Relaxed structures from a DFT study of an Al vacancy near the interface of Al2O3 on Al0.25Ga0.75N(0001)

They can include metastable forms and reference structures, such as a clean host or a free molecule. Learned potentials proposed many of the starting structures, and made any amorphous part.

A periodic cell (Al70Ga56H4N75O79, charge +1), relaxed in r2SCAN:
284
Lattice="11.4785 0 0 -0.4415 11.47 0 -0.3357 -0.4538 23.5157" pbc="T T T"
N 5.585 3.168 0
N 3.469 0.847 0.051
N 8.722 2.394 0.141
N 2.54 3.993 0.108
N 10.959 4.8 0.102
N 7.863 5.488 0.066
N 0.342 1.688 0.168
N 4.749 6.263 0.172
N 1.78 7.065 0.217
N 6.929 8.586 0.184
N 3.956 9.305 0.211
N 6.537 0.142 0.266
N 9.103 10.92 0.315
N 10.086 7.859 0.361
Al 5.178 1.444 0.699
Ga 2.176 2.169 0.727
Ga 10.472 3.013 0.729
Ga 7.346 3.709 0.664
Ga 4.334 4.446 0.741
Ga 0.439 8.389 0.733
Ga 2.518 10.546 0.67
Ga 1.237 5.255 0.778
Ga 9.59 6.001 0.78
Ga 6.556 6.751 0.763
Al 3.534 7.538 0.816
Al 5.652 9.834 0.826
Ga 10.943 11.352 0.759
Al 8.261 0.719 0.861
Ga 8.67 9.101 0.874
N 2.181 9.879 2.527
N 5.373 1.444 2.566
N 1.963 2.334 2.628
N 1.041 8.653 2.582
N 11.318 -0.03 2.724
N 8.22 0.681 2.749
N 10.475 3.017 2.696
N 7.403 3.73 2.676
N 4.328 4.458 2.71
N 1.231 5.381 2.739
N 6.567 6.791 2.729
N 3.537 7.442 2.707
N 5.598 9.892 2.728
N 9.627 6.024 2.751
N 8.681 9.126 2.804
Al 6.467 0.174 3.345
Ga 5.612 3.15 3.316
Ga 2.554 3.989 3.338
Ga 3.856 9.248 3.346
Ga 0.326 1.752 3.371
Ga 8.707 2.471 3.353
Ga 10.976 4.769 3.382
Ga 7.822 5.472 3.36
Ga 4.823 6.209 3.356
Al 1.828 7.064 3.352
Ga 6.88 8.587 3.399
Ga 9.121 10.926 3.406
Ga 9.753 7.747 3.473
Ga 0.665 10.328 3.543
N 6.507 0.176 5.241
N 1.663 7.061 5.242
N 0.284 1.737 5.322
N 8.771 2.482 5.311
N 5.641 3.216 5.274
N 2.534 3.998 5.289
N 10.926 4.719 5.337
N 7.816 5.55 5.31
N 4.805 6.304 5.315
N 10.021 7.853 5.333
N 6.976 8.569 5.348
N 3.816 9.383 5.283
N 0.781 10.16 5.406
N 9.156 10.852 5.352
N 3.375 0.899 5.504
Ga 8.258 0.694 5.937
Ga 5.155 1.433 5.886
Ga 2.079 2.212 5.947
Ga 7.401 3.734 5.923
Ga 4.315 4.499 5.898
Ga 1.223 5.272 5.948
Ga 9.602 6.006 5.948
Al 6.528 6.807 5.92
Ga 3.437 7.572 5.924
Ga 0.352 8.33 5.94
Ga 5.609 9.877 5.92
Ga 11.346 -0.037 6.024
Al 10.486 2.973 5.959
Al 8.705 9.118 5.958
Al 2.54 10.622 5.957
N 4.263 4.497 7.834
N 6.532 6.813 7.801
N 8.744 9.106 7.836
N 8.274 0.712 7.891
N 5.16 1.452 7.864
N 2.032 2.248 7.944
N 10.483 2.917 7.865
N 7.432 3.707 7.872
N 1.245 5.24 7.92
N 9.612 6.021 7.871
N 3.428 7.622 7.867
N 0.335 8.318 7.878
N 5.573 9.876 7.863
N 2.551 10.588 7.856
N -0.077 -0.037 7.955
Ga 5.622 3.24 8.449
Ga 4.755 6.298 8.421
Ga 6.491 0.194 8.51
Ga 3.381 0.93 8.498
Al 8.738 2.456 8.477
Al 2.564 3.981 8.489
Ga 10.905 4.727 8.518
Ga 7.832 5.527 8.482
Ga 1.672 7.06 8.516
Ga 10.049 7.8 8.523
Ga 6.95 8.621 8.455
Al 3.851 9.373 8.49
Ga 9.175 10.894 8.529
Al 0.316 1.707 8.569
Ga 0.791 10.097 8.557
N 4.763 6.284 10.336
N 8.77 2.469 10.358
N 5.599 3.276 10.381
N 2.648 3.99 10.395
N 7.808 5.54 10.423
N 6.931 8.701 10.382
N 3.85 9.414 10.379
N 6.45 0.208 10.468
N 3.357 0.896 10.477
N 0.293 1.69 10.509
N 10.872 4.703 10.483
N 1.686 7.037 10.483
N 10.055 7.765 10.46
N 0.838 10.049 10.511
N 9.2 10.889 10.465
Ga 7.4 3.72 10.929
Ga 1.231 5.207 10.9
Ga 5.111 1.519 11.034
Al 4.379 4.567 10.993
Ga 6.497 6.866 10.97
Ga 3.489 7.599 10.987
Ga 8.738 9.111 11.018
Al 5.589 9.91 11.002
Ga 8.265 0.69 11.081
Ga 2.08 2.236 11.073
Al 10.451 2.937 11.06
Al 2.546 10.606 11.115
Ga -0.07 -0.176 11.2
Ga 9.536 6.013 11.185
Ga 0.333 8.261 11.159
H 8.281 0.681 12.614
O 4.747 4.769 12.748
O 1.166 4.998 12.725
O 6.598 7.341 12.732
O 5.336 9.905 12.738
O 7.338 3.37 12.758
O 3.87 7.473 12.786
O 9.065 8.957 12.832
O 4.732 2.03 12.852
O 10.404 2.984 12.88
O 2.588 10.786 12.908
O 1.87 2.432 12.992
O 9.003 6.104 13.011
O -0.25 10.728 12.995
O 0.233 7.877 13.052
Al 5.692 3.393 13.632
Al 8.156 7.642 13.568
Al 0.513 3.572 13.676
Al 5.32 8.289 13.705
Al 8.761 2.853 13.759
Al 3.989 6.026 13.811
Al 0.84 6.378 13.793
Al 4.164 10.736 13.837
Al 3.317 2.176 13.992
Al 10.574 9.191 13.958
Al 1.142 11.159 14.188
O 8.691 1.278 14.621
O -0.36 5.35 14.601
O 2.406 6.17 14.663
O 5.549 0.4 14.817
O 4.145 3.558 14.84
Al 9.337 5.698 14.799
O 6.965 8.559 14.762
O 5.104 6.769 14.924
O 4.237 9.302 14.867
O 3.101 0.693 14.994
O 9.604 7.596 14.987
O 0.44 0.805 15.059
O 6.689 2.914 15.09
O 9.034 3.948 15.066
O 0.753 9.649 15.118
O 9.477 10.191 15.125
Al 10.168 0.445 15.261
Al 7.047 1.086 15.44
O 0.867 3.357 15.407
O 7.529 5.849 15.522
Al 8.001 9.546 15.851
Al 6.513 7.229 16.015
Al 7.502 4.138 16.188
Al -0.111 4.741 16.335
Al 4.516 0.756 16.353
Al 2.356 6.351 16.431
O 7.27 11.016 16.415
Al 0.554 1.931 16.55
Al 4.357 3.873 16.584
Al 4.033 9.027 16.557
O 2.517 8.1 16.745
O 10.311 1.282 16.784
O 9.751 5.692 16.823
Al 0.993 9.117 16.77
O 0.74 6.142 16.889
Al 9.652 7.473 16.901
O 6.149 1.344 17.042
O 7.992 8.168 16.985
O 3.817 2.275 17.118
O 5.935 4.429 17.234
O 5.314 7.945 17.224
O 3.272 5.118 17.3
O 10.811 8.777 17.293
O 3.954 10.661 17.293
O -0.207 3.413 17.555
O 8.489 3.705 17.674
Al 7.162 0.296 17.938
O 1.516 1.329 17.985
Al 9.61 2.387 17.954
O 1.578 9.812 18.355
Al 9.084 5.251 18.556
O 8.484 1.115 18.657
Al 3.264 2.23 18.792
O 9.731 7.122 18.867
Al 5.075 7.574 18.943
Al 10.261 9.197 18.964
Al 1.518 -0.08 19.084
Al 5.896 4.539 19.057
O 5.899 10.703 19.084
O 2.108 3.584 19.214
Al 2.926 5.216 19.239
O 8.672 10.025 19.194
Al 4.085 10.575 19.201
O -0.634 10.911 19.174
Al 0.281 3.355 19.333
O 4.652 5.913 19.319
O 3.755 8.729 19.27
O 1.689 6.56 19.361
O 3.405 0.53 19.459
O 10.562 2.055 19.482
O 4.786 3.181 19.526
O 10.643 4.84 19.515
Al 1.954 8.365 19.502
Al 9.846 0.386 19.553
O 7.536 5.132 19.573
Al -0.176 6.576 19.69
Al 7.102 9.595 19.706
O 6.513 7.992 19.797
O 0.121 8.436 19.939
O 1.578 -0.327 20.99
O 6.716 1.973 21.2
O 0.548 3.512 21.218
O 3.045 5.026 21.169
O 3.985 10.534 21.185
O 9.294 0.519 21.284
O 2.046 8.6 21.319
O 3.406 2.18 21.443
Al 5.228 2.832 21.395
O 5.811 4.658 21.401
Al 3.176 0.365 21.529
O 8.935 3.757 21.467
Al 7.6 5.038 21.494
O 10.827 6.295 21.463
Al 0.452 9.529 21.546
O 7.21 9.673 21.483
O 8.03 6.836 21.626
O 4.834 7.544 21.581
O 9.983 9.183 21.584
Al 8.333 2.027 21.75
Al 2.242 3.539 21.74
Al 10.595 4.464 21.683
Al 6.628 7.982 21.739
Al 4.484 5.793 21.815
Al 3.677 8.908 21.858
Al 9.638 7.46 22.02
Al 8.725 10.388 22.004
H 0 1.213 22.662
H 1.444 6.598 22.711
H 6.238 -0.348 22.757
N 0.427 9.667 23.462

A periodic cell (Al70Ga56H4N75O79, charge +1), relaxed in r2SCAN:
284
Lattice="11.4785 0 0 -0.4415 11.47 0 -0.3357 -0.4538 23.5157" pbc="T T T"
N 3.489 0.897 0.01
N 5.583 3.199 0.015
N 8.719 2.403 0.146
N 2.535 4.013 0.101
N 10.951 4.798 0.107
N 7.846 5.502 0.067
N 0.795 10.098 0.053
N 0.345 1.68 0.167
N 4.712 6.302 0.202
N 6.921 8.596 0.184
N 3.951 9.339 0.244
N 6.542 0.156 0.276
N 1.736 7.089 0.277
N 10.041 7.848 0.325
N 9.11 10.924 0.327
Al 5.191 1.47 0.689
Ga 2.175 2.186 0.699
Ga 10.477 3.008 0.73
Ga 7.349 3.726 0.671
Ga 4.322 4.474 0.747
Ga 1.223 5.258 0.791
Ga 9.574 6.003 0.799
Ga 6.541 6.769 0.774
Al 3.486 7.587 0.842
Ga 0.355 8.36 0.844
Al 5.666 9.843 0.85
Ga 2.565 10.64 0.752
Ga 10.951 11.342 0.795
Al 8.273 0.722 0.867
Ga 8.665 9.095 0.893
N 5.411 1.479 2.568
N 1.982 2.323 2.609
N 10.505 2.973 2.696
N 7.421 3.742 2.682
N 4.32 4.5 2.72
N 6.527 6.801 2.735
N 3.406 7.553 2.736
N 5.659 9.893 2.744
N 2.479 10.45 2.66
N 10.935 11.367 2.748
N 8.249 0.677 2.754
N 1.236 5.319 2.752
N 9.617 6.009 2.76
N 0.378 8.29 2.79
N 8.719 9.086 2.814
Al 6.504 0.172 3.347
Ga 5.631 3.193 3.319
Ga 2.56 3.976 3.348
Ga 0.361 1.676 3.368
Ga 8.725 2.462 3.353
Ga 10.955 4.744 3.378
Ga 7.835 5.512 3.361
Ga 4.764 6.284 3.355
Al 1.69 7.056 3.383
Ga 10.057 7.802 3.385
Ga 6.949 8.58 3.405
Ga 3.886 9.369 3.366
Ga 0.78 10.115 3.416
Ga 9.161 10.878 3.396
N 6.524 0.17 5.245
N 0.304 1.714 5.318
N 8.781 2.471 5.311
N 5.649 3.216 5.277
N 2.544 3.976 5.296
N 10.928 4.699 5.337
N 7.812 5.543 5.312
N 4.798 6.306 5.311
N 1.664 7.033 5.277
N 10.028 7.831 5.334
N 3.842 9.371 5.309
N 9.171 10.832 5.347
N 6.986 8.559 5.357
N 0.81 10.111 5.351
N 3.401 0.879 5.548
Ga 8.288 0.675 5.928
Ga 5.19 1.428 5.881
Ga 7.42 3.733 5.918
Ga 4.319 4.502 5.894
Ga 9.606 6.019 5.924
Al 6.531 6.803 5.913
Ga 3.43 7.566 5.923
Ga 0.337 8.311 5.946
Al 8.731 9.079 5.935
Ga 5.632 9.861 5.922
Al 2.536 10.582 5.943
Ga 11.384 -0.088 5.974
Ga 2.08 2.202 5.952
Al 10.499 2.955 5.951
Ga 1.22 5.253 5.953
N 4.269 4.491 7.832
N 6.534 6.802 7.799
N 8.752 9.092 7.83
N -0.062 -0.056 7.927
N 8.285 0.7 7.886
N 5.164 1.443 7.863
N 2.044 2.233 7.943
N 10.492 2.9 7.861
N 7.44 3.695 7.871
N 1.25 5.223 7.926
N 9.618 6.006 7.864
N 3.433 7.613 7.872
N 0.343 8.306 7.891
N 5.584 9.868 7.869
N 2.555 10.581 7.853
Ga 5.629 3.24 8.443
Ga 4.761 6.294 8.421
Ga 6.965 8.609 8.448
Ga 6.506 0.18 8.498
Ga 3.385 0.913 8.502
Al 8.747 2.443 8.468
Al 2.57 3.973 8.488
Ga 10.907 4.715 8.512
Ga 7.842 5.521 8.473
Ga 1.677 7.048 8.514
Ga 10.055 7.785 8.515
Al 3.859 9.361 8.484
Ga 9.192 10.876 8.506
Al 0.319 1.685 8.555
Ga 0.792 10.082 8.553
N 4.768 6.276 10.336
N 8.775 2.457 10.355
N 5.603 3.268 10.375
N 2.654 3.979 10.394
N 7.812 5.532 10.419
N 6.937 8.694 10.378
N 3.854 9.408 10.374
N 6.453 0.204 10.46
N 3.363 0.887 10.476
N 0.298 1.678 10.499
N 10.875 4.692 10.48
N 1.692 7.026 10.484
N 10.059 7.755 10.458
N 0.844 10.04 10.51
N 9.21 10.88 10.452
Ga 7.406 3.713 10.921
Ga 1.234 5.198 10.896
Ga 5.114 1.514 11.031
Al 4.383 4.561 10.992
Ga 6.503 6.858 10.967
Ga 3.493 7.592 10.983
Ga 8.746 9.101 11.011
Al 5.592 9.9 10.995
Ga 8.274 0.677 11.058
Ga 2.082 2.227 11.07
Al 10.458 2.928 11.054
Al 2.55 10.596 11.114
Ga -0.063 -0.185 11.196
Ga 9.54 6.005 11.183
Ga 0.337 8.25 11.155
H 8.264 0.639 12.6
O 7.341 3.36 12.749
O 4.752 4.766 12.747
O 1.171 4.993 12.723
O 6.602 7.341 12.729
O 5.34 9.907 12.731
O 4.734 2.027 12.845
O 3.877 7.475 12.782
O 9.07 8.957 12.828
O 10.407 2.979 12.875
O 2.592 10.784 12.906
O 1.87 2.426 12.988
O 9.006 6.102 13.01
O 0.237 7.874 13.05
O -0.246 10.728 12.994
Al 5.695 3.388 13.628
Al 8.161 7.642 13.564
Al 0.515 3.57 13.675
Al 5.325 8.29 13.702
Al 8.764 2.86 13.756
Al 3.995 6.028 13.807
Al 0.844 6.375 13.789
Al 4.169 10.736 13.834
Al 3.318 2.172 13.987
Al 10.578 9.186 13.958
Al 1.146 11.157 14.189
O 8.694 1.271 14.594
O -0.357 5.347 14.596
O 2.413 6.169 14.657
O 5.552 0.403 14.812
O 4.15 3.547 14.836
Al 9.342 5.702 14.801
O 6.97 8.561 14.757
O 5.108 6.772 14.921
O 4.245 9.306 14.865
O 3.105 0.691 14.992
O 9.611 7.6 14.985
O 0.446 0.803 15.062
O 6.699 2.913 15.082
O 9.038 3.95 15.064
O 0.754 9.648 15.118
O 9.48 10.193 15.12
Al 10.172 0.446 15.252
Al 7.051 1.086 15.432
O 0.872 3.357 15.405
O 7.532 5.853 15.519
Al 8.005 9.548 15.847
Al 6.516 7.234 16.013
Al 7.503 4.141 16.182
Al -0.107 4.745 16.334
Al 4.518 0.76 16.35
Al 2.36 6.359 16.425
O 7.274 11.02 16.41
Al 0.555 1.934 16.551
Al 4.35 3.873 16.58
Al 4.035 9.035 16.555
O 2.521 8.107 16.738
O 10.304 1.295 16.769
O 9.753 5.695 16.819
Al 0.996 9.118 16.772
O 0.741 6.153 16.876
Al 9.655 7.478 16.906
O 6.153 1.348 17.034
O 7.993 8.172 16.982
O 3.816 2.276 17.12
O 5.931 4.433 17.218
O 5.316 7.954 17.221
O 3.267 5.119 17.293
O 10.812 8.784 17.297
O 3.955 10.668 17.294
O -0.204 3.417 17.552
O 8.487 3.71 17.671
Al 7.161 0.3 17.933
O 1.516 1.334 17.992
Al 9.608 2.391 17.951
O 1.573 9.815 18.36
Al 9.08 5.255 18.555
O 8.484 1.116 18.655
Al 3.254 2.237 18.793
O 9.728 7.124 18.865
Al 5.069 7.588 18.94
Al 5.889 4.557 19.037
Al 10.275 9.212 18.969
Al 1.517 -0.079 19.095
O 5.901 10.712 19.087
O 2.104 3.597 19.218
Al 2.925 5.229 19.237
O 8.68 10.026 19.208
Al 4.085 10.577 19.206
O -0.634 10.928 19.174
Al 0.275 3.366 19.334
O 4.649 5.926 19.302
O 3.745 8.738 19.266
O 1.686 6.57 19.355
O 3.399 0.535 19.469
O 10.556 2.064 19.48
O 4.786 3.2 19.517
O 10.64 4.847 19.505
Al 1.947 8.373 19.52
Al 9.844 0.394 19.561
O 7.525 5.133 19.568
Al -0.179 6.582 19.691
Al 7.106 9.606 19.716
O 6.498 8.011 19.804
O 0.119 8.44 19.951
O 1.578 -0.336 21.014
O 6.704 1.995 21.213
O 0.54 3.523 21.217
O 3.04 5.049 21.168
O 3.985 10.54 21.187
O 9.288 0.53 21.29
O 2.046 8.594 21.343
O 3.405 2.208 21.427
Al 5.217 2.864 21.383
O 5.789 4.685 21.418
Al 3.182 0.383 21.52
O 8.925 3.77 21.469
Al 7.585 5.051 21.496
O 10.822 6.295 21.46
O 7.227 9.678 21.491
O 8.017 6.844 21.605
O 4.82 7.565 21.596
O 10.015 9.2 21.619
Al 0.468 9.522 21.613
Al 2.236 3.561 21.73
Al 10.587 4.47 21.694
Al 6.622 7.994 21.746
Al 8.326 2.039 21.756
Al 4.464 5.82 21.843
Al 3.669 8.93 21.89
Al 9.627 7.463 22.009
Al 8.739 10.396 22.02
H -0.007 1.187 22.661
H 6.243 -0.341 22.767
H 1.369 6.66 22.771

A periodic cell (Al70Ga56H4N75O79, charge +2, net moment 1 μB), relaxed in r2SCAN:
284
Lattice="11.4785 0 0 -0.4415 11.47 0 -0.3357 -0.4538 23.5157" pbc="T T T"
N 2.543 4.019 0.102
N 10.941 4.782 0.097
N 7.825 5.453 0.077
N 0.801 10.109 0.066
N 0.34 1.684 0.169
N 8.703 2.386 0.178
N 4.709 6.274 0.223
N 6.943 8.549 0.176
N 3.959 9.337 0.225
N 6.512 0.122 0.33
N 1.736 7.087 0.273
N 10.048 7.835 0.316
N 9.097 10.92 0.338
Ga 2.578 10.684 0.563
Al 5.075 1.346 0.677
Ga 2.159 2.205 0.74
Ga 10.474 2.998 0.758
Ga 7.404 3.705 0.813
Ga 1.208 5.253 0.803
Ga 9.571 5.987 0.796
Ga 6.546 6.732 0.795
Al 3.483 7.586 0.833
Ga 0.358 8.354 0.82
Ga 10.941 11.36 0.781
Al 8.255 0.711 0.886
Ga 4.257 4.495 0.878
Ga 8.679 9.076 0.894
Al 5.701 9.769 0.852
N 5.566 3.063 0.986
N 4.759 0.426 2.414
N 3.428 11.019 2.439
N 2.074 2.276 2.644
N 10.503 2.959 2.71
N 3.391 7.635 2.728
N 10.934 11.4 2.735
N 8.175 0.685 2.767
N 7.528 3.785 2.782
N 4.218 4.645 2.816
N 1.221 5.349 2.753
N 9.643 6.029 2.753
N 6.545 6.76 2.752
N 0.425 8.335 2.774
N 8.779 9.085 2.814
N 5.79 9.742 2.751
Ga 5.682 3.474 3.159
Al 6.549 -0.016 3.404
Ga 0.417 1.733 3.36
Ga 8.76 2.464 3.405
Ga 2.503 3.969 3.373
Ga 10.959 4.739 3.38
Ga 7.898 5.54 3.416
Ga 4.751 6.37 3.405
Al 1.697 7.057 3.387
Ga 10.082 7.78 3.391
Ga 7.049 8.494 3.438
Ga 4.018 9.315 3.418
Ga 9.121 10.901 3.398
Ga 0.474 10.05 3.523
N 5.641 3.201 5.143
N 6.518 0.152 5.248
N 0.305 1.727 5.316
N 8.789 2.456 5.341
N 2.523 3.987 5.316
N 10.926 4.707 5.341
N 7.823 5.556 5.347
N 4.806 6.337 5.342
N 1.671 7.044 5.278
N 10.052 7.838 5.335
N 3.848 9.384 5.316
N 9.178 10.836 5.342
N 7.014 8.553 5.38
N 0.818 10.127 5.354
N 3.386 0.9 5.528
Ga 5.192 1.451 5.865
Ga 7.41 3.725 5.892
Ga 4.314 4.498 5.858
Ga 11.375 -0.042 6.002
Ga 8.29 0.674 5.952
Ga 2.067 2.224 5.973
Al 10.505 2.963 5.966
Ga 1.216 5.259 5.968
Ga 9.619 6.021 5.952
Al 6.543 6.806 5.951
Ga 3.426 7.568 5.956
Ga 0.351 8.292 5.983
Al 8.752 9.082 5.957
Ga 5.65 9.846 5.965
Al 2.547 10.597 5.961
N 5.174 1.45 7.827
N 7.435 3.695 7.844
N 4.28 4.489 7.802
N 6.541 6.809 7.821
N 8.764 9.099 7.84
N 2.563 10.586 7.845
N -0.057 -0.049 7.934
N 8.288 0.697 7.891
N 2.047 2.237 7.948
N 10.501 2.906 7.867
N 1.254 5.234 7.934
N 9.627 6.014 7.879
N 3.433 7.621 7.885
N 0.351 8.316 7.904
N 5.59 9.867 7.883
Ga 5.632 3.238 8.436
Ga 4.764 6.29 8.418
Ga 6.503 0.194 8.51
Ga 3.398 0.926 8.497
Al 8.748 2.449 8.462
Al 2.58 3.976 8.481
Ga 10.914 4.719 8.523
Ga 7.845 5.516 8.473
Ga 1.682 7.051 8.535
Ga 10.059 7.792 8.534
Ga 6.975 8.613 8.468
Al 3.861 9.369 8.498
Ga 9.195 10.882 8.528
Al 0.328 1.695 8.567
Ga 0.803 10.095 8.565
N 8.78 2.466 10.342
N 4.769 6.279 10.329
N 5.61 3.27 10.365
N 2.663 3.984 10.387
N 7.818 5.533 10.414
N 6.944 8.696 10.389
N 3.859 9.411 10.379
N 6.462 0.204 10.461
N 3.373 0.889 10.466
N 0.304 1.68 10.502
N 10.884 4.697 10.485
N 1.695 7.031 10.494
N 10.066 7.764 10.467
N 0.847 10.048 10.512
N 9.214 10.886 10.462
Ga 7.412 3.715 10.913
Ga 1.243 5.199 10.897
Ga 5.126 1.513 11.021
Al 10.461 2.93 11.046
Al 4.391 4.563 10.98
Ga 6.505 6.857 10.964
Ga 3.499 7.594 10.985
Ga 8.749 9.109 11.02
Al 5.6 9.906 10.996
Ga 8.278 0.689 11.07
Ga 2.091 2.229 11.057
Al 2.555 10.601 11.107
Ga -0.062 -0.18 11.203
Ga 9.546 6.01 11.172
Ga 0.343 8.26 11.161
H 8.299 0.698 12.603
O 7.353 3.368 12.742
O 4.772 4.775 12.727
O 1.179 4.99 12.725
O 6.592 7.332 12.729
O 5.339 9.901 12.73
O 4.745 2.025 12.835
O 3.871 7.467 12.783
O 9.06 8.959 12.836
O 10.418 2.976 12.868
O 2.585 10.779 12.895
O 1.873 2.42 12.979
O 9.015 6.115 12.993
O -0.253 10.724 12.998
O 0.24 7.88 13.051
Al 5.704 3.395 13.599
Al 8.146 7.639 13.558
Al 8.777 2.847 13.734
Al 0.526 3.561 13.66
Al 5.315 8.287 13.693
Al 3.996 6.015 13.802
Al 0.852 6.38 13.779
Al 4.162 10.734 13.816
Al 3.326 2.168 13.964
Al 10.569 9.181 13.957
Al 1.141 11.153 14.179
O 8.695 1.283 14.616
O -0.349 5.368 14.6
O 2.411 6.172 14.658
O 5.561 0.392 14.796
O 4.135 3.575 14.789
Al 9.355 5.712 14.76
O 6.96 8.564 14.753
O 5.099 6.768 14.925
O 4.228 9.305 14.853
O 3.11 0.679 14.964
O 9.05 3.956 15.038
O 9.625 7.605 14.981
O 0.436 0.8 15.06
O 6.689 2.918 15.067
O 0.756 9.652 15.124
O 9.475 10.187 15.129
Al 10.162 0.438 15.254
Al 7.05 1.095 15.419
O 0.852 3.358 15.399
O 7.558 5.879 15.462
Al 7.994 9.548 15.842
Al 6.513 7.23 15.995
Al 7.527 4.161 16.119
Al 4.523 0.744 16.306
Al -0.119 4.747 16.327
Al 2.35 6.355 16.42
O 7.269 11.021 16.41
Al 0.519 1.937 16.522
Al 4.35 3.886 16.521
Al 4.025 9.032 16.536
O 10.292 1.281 16.782
O 9.746 5.697 16.83
O 2.515 8.102 16.754
Al 0.991 9.119 16.77
O 0.743 6.132 16.904
Al 9.653 7.479 16.88
O 6.136 1.349 17.023
O 3.794 2.275 17.016
O 7.993 8.168 16.977
O 5.936 4.515 17.095
O 5.317 7.972 17.213
O 3.267 5.109 17.28
O 10.813 8.774 17.304
O 3.937 10.669 17.286
O -0.222 3.412 17.55
O 8.461 3.715 17.653
Al 7.15 0.301 17.919
Al 9.589 2.393 17.947
O 1.512 1.317 17.961
O 1.572 9.822 18.365
Al 9.068 5.261 18.546
Al 3.094 2.192 18.607
O 8.452 1.133 18.671
Al 5.904 4.645 18.87
O 9.719 7.13 18.883
Al 5.065 7.61 18.926
Al 10.242 9.191 18.966
Al 1.473 -0.096 19.092
O 5.882 10.729 19.087
O 2.092 3.585 19.181
Al 2.927 5.226 19.204
O 8.656 10.027 19.232
Al 4.065 10.588 19.182
O -0.668 10.919 19.167
O 4.822 3.257 19.295
Al 0.254 3.372 19.334
O 4.658 5.942 19.264
O 3.739 8.742 19.287
O 1.681 6.568 19.359
O 3.394 0.59 19.461
O 10.552 2.055 19.478
O 10.613 4.837 19.518
Al 1.938 8.37 19.515
Al 9.814 0.396 19.566
O 7.492 5.131 19.558
Al -0.185 6.577 19.691
Al 7.077 9.622 19.734
O 6.488 8.018 19.81
O 0.11 8.446 19.957
O 1.575 -0.324 20.981
Al 5.198 2.896 20.978
O 3.046 5.051 21.131
O 0.559 3.525 21.21
O 3.977 10.552 21.155
O 9.23 0.532 21.296
O 2.039 8.606 21.345
Al 3.196 0.43 21.449
O 6.589 1.984 21.38
O 3.536 2.289 21.436
O 8.891 3.736 21.463
O 5.744 4.602 21.464
Al 7.552 5.011 21.51
O 10.822 6.283 21.46
O 7.203 9.668 21.513
O 8.008 6.802 21.606
O 4.82 7.531 21.607
O 10.007 9.199 21.638
Al 0.455 9.527 21.585
Al 2.26 3.579 21.742
Al 10.575 4.449 21.684
Al 6.624 7.965 21.74
Al 8.269 2.029 21.803
Al 3.683 8.923 21.842
Al 4.454 5.788 21.868
Al 9.619 7.443 21.999
Al 8.719 10.392 22.026
H -0.004 1.213 22.663
H 6.203 -0.355 22.817
H 1.366 6.649 22.767
N 3.11 0.485 23.387
